We ran r²SCAN+rVV10 on InAsSe (#36) and found that its bulk modulus is 19 GPa.

When Sc3Rh2Ga9 (#71) is calculated with r²SCAN, the bulk modulus is 116 GPa.

When Hf2Ni3 (#139) is calculated with r²SCAN+rVV10, the bulk modulus is 172 GPa.

We ran r²SCAN on NbVGeC (#164) and found that its bulk modulus is 194 GPa.

We ran r²SCAN+rVV10 on SrYScTe4 (#10) and found that its bulk modulus is 36 GPa.

We ran r²SCAN on Y2Mg3 (#139) and found that its bulk modulus is 44 GPa.

When L11 PtCu (#166) is calculated with r²SCAN+rVV10, the bulk modulus is 229 GPa.

We ran GGA-PBEsol on Zr5Sn3 (#193) and found that its bulk modulus is 114 GPa.

We ran r²SCAN on Ba3Ge6O9N4 (P3) and found that its bulk modulus is 76 GPa.

We ran r²SCAN on Sc2BiSe (#194) and found that its bulk modulus is 72 GPa.

When BaAl4O7 (#62) is calculated with r²SCAN, the bulk modulus is 39 GPa.

When LiCrGe2O6 (#15) is calculated with r²SCAN+U, the bulk modulus is 117 GPa.

We ran r²SCAN on LaFeTeO6 (#163) and found that its bulk modulus is 140 GPa.

We ran r²SCAN on Ti2CuIn (#139) and found that its bulk modulus is 117 GPa.

We ran r²SCAN+rVV10 on Ag2GeTeS2 (#9) and found that its bulk modulus is 51 GPa.

We ran r²SCAN+rVV10 on K2GdCl5 (Pnma) and found that its bulk modulus is 25 GPa.

We ran r²SCAN+rVV10 on MgZn4Te5 (P3m1) and found that its bulk modulus is 49 GPa.

We ran r²SCAN on samarium oxyfluoride (#166) and found that its bulk modulus is 141 GPa.

We ran r²SCAN+rVV10 on CuHg2InSe4 (#121) and found that its bulk modulus is 58 GPa.

When Ge5Te6 (#12) is calculated with r²SCAN+D4, the bulk modulus is 41 GPa.

We ran r²SCAN on AgZn2O(BO3) (P21/c) and found that its bulk modulus is 86 GPa.

When KZnAs (#194) is calculated with r²SCAN, the bulk modulus is 36 GPa.

We ran r²SCAN on Na4SiO4 (P-1) and found that its bulk modulus is 65 GPa.

When Zr4Fe2N (#227) is calculated with r²SCAN, the bulk modulus is 135 GPa.

When Ti5Sn3O (P63/mcm) is calculated with r²SCAN, the bulk modulus is 129 GPa.

When Nb2CuSi2 (#127) is calculated with r²SCAN, the bulk modulus is 185 GPa.

When BaAu10Pb (#141) is calculated with r²SCAN, the bulk modulus is 99 GPa.

When CuMgInTe3 (#8) is calculated with r²SCAN, the bulk modulus is 44 GPa.

We ran r²SCAN+U on quadruple perovskite YCu3Cr4O12 and found that its bulk modulus is 230 GPa.

When ScPdZn (#63) is calculated with r²SCAN, the bulk modulus is 114 GPa.

When ordered Ta0.5Nb0.5C (#12) is calculated with r²SCAN, the bulk modulus is 325 GPa.

We ran r²SCAN on La4RhO7 (#12) and found that its bulk modulus is 127 GPa.